{"formula": "Cd3BeTe4", "sg": "I-42m", "case": "N on Te's site, in the growth that favours it most", "xc": "r²SCAN+rVV10 with HSE06 band edges", "defect formation energy ΔH_D,q (q = +1, E_F = E_V) [eV]": 4.58, "defect formation energy ΔH_D,q (q = 0, E_F = E_V) [eV]": 4.50, "defect formation energy ΔH_D,q (q = -1, E_F = E_V) [eV]": 4.56}
{"formula": "polar orthorhombic ZrO2", "case": "Mg_Zr center", "xc": "HSE", "(0/+) donor level above the valence band [eV]": 0.65, "(0/+) donor level below the conduction band [eV]": 4.85, "(2−/0) transition level above the valence band [eV]": 1.40, "(2−/0) transition level below the conduction band [eV]": 4.10}
{"formula": "SmTe3", "sg": "Cmcm", "case": "Sm_Te + Te_Sm antisite pair, charge: 0", "xc": "r²SCAN+rVV10", "energy cost of swapping two nearby atoms [eV]": 1.92}
{"formula": "CuAu-I ordered In0.5Ga0.5As", "case": "(S_As–Sn_In) defect complex, an ordered alloy", "xc": "r²SCAN", "binding energy E_b (S_As⁺ + Sn_In⁺ → (S_As-Sn_In)²⁺, > 0 is attractive) [eV]": -0.55}
{"formula": "Mg2GeSe4", "sg": "I-42m", "xc": "r²SCAN+rVV10", "minimum germanium–selenium bond distance d_min [angstrom]": 2.37, "minimum magnesium–selenium bond distance d_min [angstrom]": 2.61}
{"formula": "Janus SnSeS", "case": "H_i center", "xc": "HSE", "remark": "further charges may be stable", "(0/+) donor level above the valence band [eV]": 1.60, "(0/+) donor level below the conduction band [eV]": 0.03}
{"formula": "Ca3GeN3(0001)", "sg": "R-3", "case": "top layer 3 Ca, then GeN3, from the bulk band edges", "xc": "r²SCAN", "E_vac − E_CBM [eV]": 1.45}
{"formula": "C9H11Cd2NO13(001)", "sg": "P-1", "case": "top layer H, then 2 H (out of H2O), half a layer of H, O (out of H2O), O, HO and Cd, from the bulk band edges", "xc": "HSE", "valence band maximum below the vacuum level [eV]": 7.47}
{"formula": "Y4GeTe4", "sg": "C2/m", "case": "B_Ge center, in the growth that favours it most", "xc": "r²SCAN+rVV10 with HSE06 band edges", "remark": "further charges may be stable", "defect formation energy ΔH_D,q (q = -1, E_F = E_V) [eV]": 2.53}
{"formula": "ordered BeSn0.5Ge0.5As2", "sg": "I-4", "case": "Al_Ge center, in the growth that favours it most", "xc": "r²SCAN with HSE06 band edges", "defect formation energy ΔH_D,q (q = 0, E_F = E_V) [eV]": 0.35, "defect formation energy ΔH_D,q (q = -1, E_F = E_V) [eV]": 0.38}
{"formula": "SrGa3AlO7", "sg": "C2/c", "case": "random mixed crystal", "xc": "r²SCAN", "alloy mixing energy E_mix [meV atom⁻¹]": 2.0, "symmetric Margules parameter W [eV per shared site]": 0.031, "density [g/cc]": 4.33, "departure of the cell volume from Vegard's law (positive if larger) [%]": 0.0}
{"formula": "zircon-type ScVO4", "sg": "I41/amd", "case": "Sc_V center", "xc": "r²SCAN with HSE06 band edges", "(3+/4+) transition level above the valence band [eV]": 0.07, "(3+/4+) transition level below the conduction band [eV]": 4.10, "(+/3+) transition level above the valence band [eV]": 1.20, "(+/3+) transition level below the conduction band [eV]": 2.97}
{"formula": "ZnSiAsP", "sg": "I212121", "case": "Zn vacancy", "xc": "HSE", "remark": "further charges may be stable", "(2−/2+) transition level above the valence band [eV]": 0.26, "(2−/2+) transition level below the conduction band [eV]": 1.56}
{"formula": "CdSc2Se4", "sg": "Fd-3m", "case": "Li on Cd's site", "xc": "HSE", "(−/0) acceptor level above the valence band [eV]": 0.04, "(−/0) acceptor level below the conduction band [eV]": 1.31}
{"formula": "GaAs", "case": "interstitial tin diffusion, zinc-blende, 2+ charge state", "xc": "r²SCAN", "three-dimensional diffusion barrier [eV]": 1.25}
{"formula": "K3BAs2", "sg": "C2/c", "case": "Si on B's site, in the growth that favours it most", "xc": "r²SCAN+rVV10 with HSE06 band edges", "ΔH_f (E_F = E_VBM + E_g/2) [eV]": 1.51}